Relaxed structures from a DFT study of a recoiling As atom in InGaAs2; CuAu-ordered zinc blende structure, bonded to 2 Ga and 2 In, 144-atom cell at 0 K, 47° from pointing at a bonded neighbour, on a line that passes 1.8 Å from the Ga atom 4.5 Å ahead

They can include metastable forms, forms that only their symmetry keeps from distorting, and reference structures, such as a clean host or a free molecule. Many lattices were held, and may come from another functional. Learned potentials proposed many of the starting structures, and made any amorphous part.

A supercell after a recoil (72 As, 36 Ga and 36 In atoms), relaxed in r2SCAN:
144
Lattice="12.4592 0 11.8422 0 12.4592 11.8422 -12.4592 0 11.8422" pbc="T T T"
As -2.032 0.057 4.332
As 2.153 0.059 4.348
In -4.118 0.047 5.918
In 0.033 0.057 5.94
In 4.265 0.168 5.929
In 0.041 4.225 5.945
As -4.096 2.132 7.494
As 0.07 2.133 7.526
As 0.06 6.309 7.525
As 4.119 2.105 7.689
Ga -2.02 2.129 8.849
Ga -6.142 2.133 8.884
Ga 6.293 2.111 8.933
Ga -2.03 6.282 8.861
Ga 2.071 2.079 9.004
Ga 2.091 6.331 8.96
As -1.933 0 10.133
As -1.998 4.206 10.206
As -1.996 8.379 10.191
As 6.293 0.026 10.277
As -10.249 0.105 10.296
As -6.185 0.066 10.255
As -6.211 4.16 10.299
As 2.113 4.219 10.279
As 6.289 4.213 10.264
As 2.102 8.412 10.3
In -4.066 4.193 11.8
In -12.33 0.013 11.876
In 0.02 0.032 11.886
In 4.209 0.006 11.861
In 8.379 0.038 11.86
In 0.035 4.216 11.861
In 4.207 4.239 11.854
In 0.018 8.369 11.871
In -8.191 0.542 11.954
In -8.228 3.631 11.972
As -3.858 1.974 13.19
As -4.095 6.348 13.318
As 4.211 2.127 13.422
As 8.332 2.131 13.435
As 4.197 6.355 13.42
As 0.075 2.134 13.451
As 0.019 6.286 13.461
As 0.05 10.431 13.486
Ga -6.077 1.893 14.275
Ga -6.299 6.39 14.557
Ga -2.001 2.103 14.799
Ga 2.151 2.14 14.795
Ga 6.264 2.119 14.801
Ga 10.364 2.137 14.826
Ga -2.09 6.281 14.785
Ga 2.127 6.29 14.788
Ga 6.262 6.278 14.801
Ga -2.037 10.433 14.822
Ga 2.159 10.451 14.773
Ga -10.765 2.16 15.096
As -5.676 4.111 15.079
As -6.183 0.07 16.07
As -6.208 8.308 16.136
As 2.159 8.373 16.144
As -2.026 0.042 16.173
As 6.27 0.033 16.152
As 2.144 0.06 16.157
As -2.148 4.199 16.166
As 2.111 4.215 16.162
As 6.261 4.198 16.159
As 10.429 4.215 16.18
As -10.283 4.263 16.197
As -2.032 8.347 16.168
As 6.274 8.354 16.152
As -6.243 3.235 17.175
In -4.127 0.12 17.74
In -0.015 4.193 17.715
In -4.12 8.345 17.741
In 0.075 8.32 17.727
In 0.065 0.062 17.752
In 4.208 0.08 17.772
In 4.187 4.202 17.767
In 8.336 4.221 17.76
In -8.269 8.39 17.752
In 4.213 8.376 17.772
In 8.331 8.362 17.786
In -4.024 4.203 18.041
In -8.382 4.277 18.04
As 0.053 2.132 19.35
As 0.067 6.251 19.348
As -4.12 10.425 19.349
As 0.084 10.398 19.306
As 4.216 10.486 19.324
As 8.354 10.47 19.339
As 4.214 2.14 19.379
As 4.207 6.284 19.359
As 8.326 6.274 19.381
As -8.258 10.455 19.361
As -3.997 2.052 19.526
As -8.297 6.407 19.469
As -4.085 6.361 19.451
Ga 2.108 2.14 20.72
Ga 2.145 6.247 20.729
Ga -6.196 10.449 20.736
Ga -1.993 10.388 20.65
Ga 2.14 10.445 20.696
Ga 6.28 10.438 20.708
Ga 10.455 10.454 20.69
Ga -1.943 2.056 20.823
Ga -6.183 6.309 20.782
Ga -1.981 6.295 20.752
Ga 6.249 6.251 20.767
Ga -10.307 10.476 20.766
As 2.101 8.357 22.034
As -1.998 4.199 22.098
As 2.194 4.173 22.124
As -6.184 8.392 22.124
As -2.004 8.366 22.095
As 6.27 8.361 22.071
As 2.097 12.454 22.155
As 10.5 12.455 22.163
In -4 12.356 23.518
In 4.16 8.263 23.625
In 8.391 8.418 23.604
In -4.08 4.213 23.687
In 0.089 4.251 23.662
In -4.087 8.345 23.69
In 0.066 8.378 23.688
In -8.264 8.505 23.714
As 4.09 6.074 25.106
As -8.252 10.673 25.232
As -0.033 2.151 25.257
As -4.109 6.275 25.293
As 0.026 6.295 25.285
As 4.197 10.347 25.262
As -4.104 10.412 25.274
As 0.037 10.422 25.318
As 8.356 10.425 25.293
Ga 2.123 6.304 26.585
Ga -6.2 10.433 26.633
Ga 2.136 10.436 26.644
Ga 6.264 10.404 26.641
Ga -2.042 6.293 26.657
Ga -2.049 10.419 26.66
As 2.126 8.35 27.992
As -2.04 8.354 28.04
In 0.06 8.378 29.607
As 0.09 10.463 31.206
